Computed values

When a Zn–Cd defect pair (ZnGa–CdGa) in GaN (lowest formation energy configuration for each q) is calculated with r2SCAN meta-GGA (remark: the pair may not be bound; not checked against measurements), the lowest of the three principal elastic dipole components, charge -2, Fermi level pinned to the VBM (positive = lattice dilation) is 11.4 eV, the intermediate principal double-force moment of the defect (elastic dipole, positive = expansive), charge -2, Fermi level at the top of the valence band is 11.6 eV and the highest principal component of the elastic dipole tensor, P_max (charge state -2, Fermi level at the valence band maximum, positive for expansion of the host) is 16.6 eV.